When Ag<sub>2</sub>GaZn<sub>8</sub> in C2/m is calculated with DFT-r2SCAN, the shortest distance between two atoms is 2.587 Å.
When C<sub>6</sub>NbZr<sub>5</sub> in C2/m is calculated with DFT-r2SCAN, the shortest distance between two atoms is 2.290 Å.
When CuPd<sub>4</sub>Sn in C2/m is calculated with DFT-r2SCAN, the shortest distance between two atoms is 2.700 Å.
When C<sub>5</sub>Ta<sub>4</sub>W in C2/m is calculated with DFT-r2SCAN, the shortest distance between two atoms is 2.176 Å.